* B6Sb (space group #166): DFT (r2SCAN) 2p orbital population per B atom (occupied states) 2.4, 5s orbital population per Sb atom (occupied states) 1.3, mean energy of the filled antimony 5s states measured from the valence band edge -9.06 eV, 5p orbital population per Sb atom (occupied states) 2.9, mean energy of the filled antimony 5p states measured from the valence band edge -2.61 eV
* Ga12CoSc4 (space group #229): DFT (r2SCAN) position of the reflectivity dip 460 nm, reflectivity at the dip wavelength 56 %
* PdCoNb2 (space group #123): DFT (r2SCAN) 4d orbital population per Nb atom (occupied states) 4.3, mean energy of the filled niobium 4d states measured from the Fermi level -2.33 eV, 3d orbital population per Co atom (occupied states) 7.7, mean energy of the filled cobalt 3d states measured from the Fermi level -2.55 eV, 4d orbital population per Pd atom (occupied states) 9.2, mean energy of the filled palladium 4d states measured from the Fermi level -3.58 eV
* Al4Ca3Si2 (space group #12): DFT (r2SCAN) G 39.2 GPa, E-modulus 94.2 GPa, Poisson's ratio ν 0.20, ρ 2.25 g/cm^3, bulk modulus 46.1 GPa, elastic anisotropy (universal index) 0.73
* Cs3LiPu2Br9 (space group P-3m1): hybrid DFT (HSE06) computed band gap in one spin channel 5.58 eV
* AlGa2Pd5Ca2 (space group #127): DFT (r2SCAN) N(EF) 0.31 per eV per atom
* RuTa4S8 (space group P63/mmc): DFT (r2SCAN) B0 110 GPa
* La3Pd4Ag2 (space group C2/m): DFT (r2SCAN) mean imaginary dielectric constant ε₂ due to interband transitions at wavelengths of 800 to 2500 nm 31
* Sc2RhGe2 (space group C2/m): DFT (r2SCAN) minimum rhodium–germanium bond distance d_min 2.42 Å, minimum scandium–germanium bond distance d_min 2.76 Å
* Y2Ni4GeP3 (space group P-4m2): DFT (r2SCAN) 4p orbital population per Ge atom (occupied states) 2.9, mean energy of the filled germanium 4p states measured from the Fermi level -4.41 eV, 3p orbital population per P atom (occupied states) 3.8, mean energy of the filled phosphorus 3p states measured from the Fermi level -4.77 eV
* Au6Sr2Ge3 (space group #189): DFT (r2SCAN) real part of the dielectric function at 633 nm -5.1, ε2 at 633 nm 16
* GeSi3 (space group #115): r2SCAN+SOC valence-band split-off energy 0.11 eV, VB spin splitting 0.00 meV, spin splitting ΔCB 0.00 meV
* Ru4Fe2Y3 (space group #2): DFT (r2SCAN) saturation magnetization 0.45 T, spin polarisation at the Fermi level -15 %
* GaHf2Sb3 (space group #115): DFT (r2SCAN) unscreened intraband plasma energy 4.12 eV, minimum unscreened plasma energy over polarizations 2.13 eV, energy of the lowest plasmon mode 17.14 eV, solar absorptivity of the opaque material 50 %, visible light transmission (VLT) through a 10 nm film 28 %, width of the hyperbolic region 0.00 eV
* MnKFrCl4 (space group #11): r2SCAN+U+rVV10 mean net atomic charge of Fr from Bader analysis 0.89 e, mean net atomic charge of K from Bader analysis 0.87 e, mean net atomic charge of Mn from Bader analysis 1.36 e, mean net atomic charge of Cl from Bader analysis -0.78 e
* CoGaSn (space group I4/mmm): DFT (r2SCAN) mean net atomic charge of Co from Bader analysis -0.42 e, mean net atomic charge of Ga from Bader analysis 0.17 e, mean net atomic charge of Sn from Bader analysis 0.25 e